First-principles data

gaseous TiF2Cl (name: chlorodifluorotitanium) was studied in ωB97M-V without VV10//ωB97X-D3(BJ) (remark: not checked against measurements), where its mean static electronic polarisability equals 6.83 Å^3. gaseous VF5 (name: vanadium pentafluoride) was studied in ωB97M-V without VV10//ωB97X-D3(BJ) (remark: not checked against measurements), where its mean static electronic polarisability equals 6.05 Å^3. Within ωB97M-V without VV10//ωB97X-D3(BJ), gaseous SiMe(OMe) (name: methoxo(methyl)silicon) (remark: not checked against measurements) is found to have a mean static electronic polarisability of 9.57 Å^3. gaseous Bi(SH)2 (name: bis(sulfanyl)bismuth) was studied in ωB97M-V without VV10//ωB97X-D3(BJ) (remark: not checked against measurements), where its mean static electronic polarisability equals 14.0 Å^3. gaseous MoF5(NH2) (name: amidopentafluoromolybdenum) was studied in ωB97M-V without VV10//ωB97X-D3(BJ) (remark: not checked against measurements), where its mean static electronic polarisability equals 8.72 Å^3. Within ωB97M-V without VV10//ωB97X-D3(BJ), gaseous NiCl(OH) (name: chloro(hydroxo)nickel) (remark: not checked against measurements) is found to have a mean static electronic polarisability of 6.79 Å^3. gaseous HfCp(OMe)2 (name: (cyclopentadienyl)dimethoxohafnium) was studied in ωB97M-V without VV10//ωB97X-D3(BJ) (remark: not checked against measurements), where its mean static electronic polarisability equals 20.0 Å^3. gaseous Nb(NtBu)(NEt2)2 (name: (tert-butylimido)bis(diethylamido)niobium) was studied in ωB97M-V without VV10//ωB97X-D3(BJ) (remark: not checked against measurements), where its mean static electronic polarisability equals 34.0 Å^3. gaseous Zr(OMe)4(CO) (name: carbonyltetramethoxozirconium) was studied in ωB97M-V without VV10//ωB97X-D3(BJ) (remark: not checked against measurements), where its mean static electronic polarisability equals 19.0 Å^3. Within ωB97M-V without VV10//ωB97X-D3(BJ), gaseous PH(NMe2) (name: (dimethylamido)hydridophosphorus) (remark: not checked against measurements) is found to have a mean static electronic polarisability of 10.1 Å^3. gaseous SiHMe (name: hydrido(methyl)silicon) was studied in ωB97M-V without VV10//ωB97X-D3(BJ) (remark: not checked against measurements), where its mean static electronic polarisability equals 7.20 Å^3. gaseous InBr2 (name: indium dibromide) was studied in ωB97M-V without VV10//ωB97X-D3(BJ) (remark: not checked against measurements), where its mean static electronic polarisability equals 13.2 Å^3. Within ωB97M-V without VV10//ωB97X-D3(BJ), gaseous YI3 (name: yttrium triiodide) (remark: not checked against measurements) is found to have a mean static electronic polarisability of 21.9 Å^3. gaseous BMe2I (name: iododimethylborane) was studied in ωB97M-V without VV10//ωB97X-D3(BJ) (remark: not checked against measurements), where its mean static electronic polarisability equals 11.2 Å^3. Within ωB97M-V without VV10//ωB97X-D3(BJ), gaseous YCl2(OMe) (name: dichloro(methoxo)yttrium) (remark: not checked against measurements) is found to have a mean static electronic polarisability of 12.3 Å^3. Within ωB97M-V without VV10//ωB97X-D3(BJ), gaseous NbOF2 (name: difluorooxoniobium) (remark: not checked against measurements) is found to have a mean static electronic polarisability of 6.25 Å^3. Within ωB97M-V without VV10//ωB97X-D3(BJ), gaseous RhCl (name: rhodium monochloride) (remark: not checked against measurements) is found to have a mean static electronic polarisability of 7.90 Å^3. Within ωB97M-V without VV10//ωB97X-D3(BJ), gaseous GaMe2(iPr) (name: isopropyldimethylgallium) (remark: not checked against measurements) is found to have a mean static electronic polarisability of 13.9 Å^3. gaseous AlCl3 (name: aluminium trichloride) was studied in ωB97M-V without VV10//ωB97X-D3(BJ) (remark: not checked against measurements), where its mean static electronic polarisability equals 9.44 Å^3. gaseous InH(OH)2 (name: hydridodihydroxoindium) was studied in ωB97M-V without VV10//ωB97X-D3(BJ) (remark: not checked against measurements), where its mean static electronic polarisability equals 6.55 Å^3. gaseous SnH2(NMe2) (name: (dimethylamido)dihydridotin) was studied in ωB97M-V without VV10//ωB97X-D3(BJ) (remark: not checked against measurements), where its mean static electronic polarisability equals 13.1 Å^3. Within ωB97M-V without VV10//ωB97X-D3(BJ), gaseous NiCl2(py) (name: dichloro(pyridine)nickel) (remark: not checked against measurements) is found to have a mean static electronic polarisability of 17.7 Å^3. Within ωB97M-V without VV10//ωB97X-D3(BJ), gaseous As4 (name: tetraarsenic) (remark: not checked against measurements) is found to have a mean static electronic polarisability of 17.2 Å^3. Within ωB97M-V without VV10//ωB97X-D3(BJ), gaseous GeCl2(NMe2)2 (name: dichlorobis(dimethylamino)germane) (remark: not checked against measurements) is found to have a mean static electronic polarisability of 18.5 Å^3. gaseous InMe2(OAc) (name: (acetato)dimethylindium) was studied in ωB97M-V without VV10//ωB97X-D3(BJ) (remark: not checked against measurements), where its mean static electronic polarisability equals 13.5 Å^3. gaseous ZnCpCl (name: chloro(cyclopentadienyl)zinc) was studied in ωB97M-V without VV10//ωB97X-D3(BJ) (remark: not checked against measurements), where its mean static electronic polarisability equals 13.2 Å^3. Within ωB97M-V without VV10//ωB97X-D3(BJ), gaseous O2 (name: oxygen) (remark: not checked against measurements) is found to have a mean static electronic polarisability of 1.56 Å^3. gaseous MoO(OH)2 (name: dihydroxooxomolybdenum) was studied in ωB97M-V without VV10//ωB97X-D3(BJ) (remark: not checked against measurements; a ground state's spin is unsure), where its mean static electronic polarisability equals 7.58 Å^3. Within ωB97M-V without VV10//ωB97X-D3(BJ), gaseous ZnH(OMe) (name: hydrido(methoxo)zinc) (remark: not checked against measurements) is found to have a mean static electronic polarisability of 6.40 Å^3. gaseous Hf(NMe2)2 (name: bis(dimethylamido)hafnium) was studied in ωB97M-V without VV10//ωB97X-D3(BJ) (remark: not checked against measurements), where its mean static electronic polarisability equals 22.2 Å^3. Within ωB97M-V without VV10//ωB97X-D3(BJ), gaseous Ru(allyl)(CO)2 (name: (allyl)dicarbonylruthenium) (remark: not checked against measurements) is found to have a mean static electronic polarisability of 15.3 Å^3. gaseous MnBr3 (name: manganese tribromide) was studied in ωB97M-V without VV10//ωB97X-D3(BJ) (remark: not checked against measurements), where its mean static electronic polarisability equals 16.6 Å^3.